InAl3P4 in P-43m, Pb on In's site, an ordered alloy; r2SCAN; Bader charge of the Pb atom (defect charge +1): 0.74 e